Task: estimate the r2SCAN result for V7IrCa12O32 (P1).
Answer: net magnetization 0.00 μB/atom

Q: What does r2SCAN, against HSE06's band edges give for a substitutional Cr impurity at the Mo site in Mo3Zn2O8 (P63mc)?
A: The donor ionisation energy (EC − ED) is 1.72 eV, the defect acceptor level above the valence band edge is 1.89 eV, the energy separation between the deepest defect level and the nearest band edge is 1.20 eV, the defect emission peak energy is 1.10 eV and the classical barrier for nonradiative carrier capture is 0.48 eV.

Task: estimate the r2SCAN result for VTi4Si3 (I4/mcm).
Answer: net magnetization 0.00 μB/atom

Q: What does r2SCAN+rVV10 give for Nb2B3 (Cmcm)?
A: The particle elongation (Gibbs–Wulff construction) is 1.03, the flatness of the Wulff polyhedron is 1.01, the average surface energy of the equilibrium crystal shape is 3.02 J m-2, the formation energy of a 5-nanometer particle is -0.591 eV atom⁻¹ and the sphericity of the Wulff shape is 0.93.

Task: estimate the r2SCAN+rVV10 result for BaSe2 (C2/c).
Answer: particle elongation (Gibbs–Wulff construction) 1.04, flatness of the Wulff polyhedron 1.243, area fraction of the dominant facet family in the Wulff shape 55 %, average surface energy of the equilibrium crystal shape 0.42 J m-2, formation energy of a 5-nanometer particle -1.508 eV atom⁻¹ and sphericity of the Wulff shape 0.84

Task: estimate the r2SCAN result for Zn2Cd3TeSe4 (Imm2).
Answer: calculated density 5.55 g/cm3, ΔE vs. competing phases 32 meV/atom and E_coh per atom 2.58 eV atom⁻¹

Q: What does r2SCAN+rVV10 give for Ga9Ba19N9 (C2/m)?
A: The B0 is 30 GPa.

Task: estimate the the RPA on formation and cohesion (on r2SCAN's orbitals) result for L12-ordered Au3Cu.
Answer: E_f (RPA) -0.04 eV atom⁻¹ and E_coh (RPA) 3.32 eV atom⁻¹
In the lab, Au3Cu (phase not stated) shows a formation enthalpy of -16.1 kJ/mol (298 K).

Q: What does a hydrogen-like model (on r2SCAN's band mass) give for a substitutional Ge impurity at the In site in ordered In0.5Ga0.5N (I-42d) (remark: a hydrogen-like estimate)?
A: The HSE06 donor charge transition level below the conduction band minimum is 0.01 eV and the deepest defect level from the nearest band edge (HSE06) is 0.01 eV.

Q: What does derived from HSE06, and from the study of doping limits (r2SCAN, against HSE06's band edges) give for ZnSiAsP (I212121)?
A: The width of the Fermi-level window between the doping limits is 1.85 eV.

Q: What does r2SCAN+U give for the (113) face of MoCu2O4 (Fddd) (remark: perhaps lowered by a distortion)?
A: The surface formation energy is 0.23 J m-2.

Task: estimate the DD-r2SCANH with spin-orbit coupling result for Sr2ZnAsP (Cmc21).
Answer: minimum direct energy gap less the fundamental gap with the dielectric-dependent hybrid DD-r²SCANH 0.00 eV

Q: What does the study of a defect (r2SCAN, against HSE06's band edges) give for a S interstitial defect in cotunnite-type CaF2?
A: The defect formation energy E_f (EF at midgap, most favorable chemical potentials) is 5.24 eV and the interstitial formation energy at mid-gap (elemental reference) is 5.24 eV.

Task: estimate the r2SCAN result for PrPt2Zn4 (P42/mnm).
Answer: calculated density 10.81 g/cm3, ΔE vs. competing phases -23 meV/atom and density of states at the Fermi energy 0.39 per eV per atom

Task: estimate the r2SCAN+rVV10, for its lowest face result for ZnSnBiAs (R3m).
Answer: surface energy 0.47 J m-2 and work function 4.75 eV

Task: estimate the HSE06+D3 result for AlInCu2S4 (I-4).
Answer: computed band gap 2.26 eV

Task: estimate the r2SCAN result for Sc2SnSb (Cmcm).
Answer: net magnetization 0.00 μB/atom

Task: estimate the r2SCAN result for the (11-1) surface of Bi11CrF36 (C2) (remark: perhaps lowered by a distortion).
Answer: surface formation energy 0.46 J m-2

Q: What does r2SCAN give for SrTlCl3 (Pnma)?
A: The B0 is 22 GPa.

Task: estimate the r2SCAN+U+rVV10 result for CdI2-type GeI2 (P-3m1).
Answer: barrier height for layer gliding 1.27 meV/Å² and interlayer slip barrier (harder-to-shear interface if there are two) 1.27 meV/Å²

Q: What does RPBE give for Ru2Ir2PtB5 (Imm2)?
A: The energy of nitrogen adsorption with the revised Perdew–Burke–Ernzerhof (RPBE) functional is 0.07 eV.

Q: What does the study of doping limits (r2SCAN+rVV10, against HSE06's band edges) give for Cu2CdSnTe2S2 (Fmm2)?
A: The n-type doping limit below the conduction band minimum is 0.159 eV and the p-type Fermi-level pinning energy above the valence-band maximum is -0.11 eV.

Task: estimate the r2SCAN result for CrPdSbO6 (P42nm).
Answer: B0 223 GPa

Q: What does r2SCAN give for the (101) surface of SrAu2O4 (I41/a) (remark: may be polar)?
A: The surface formation energy is 1.54 J m-2.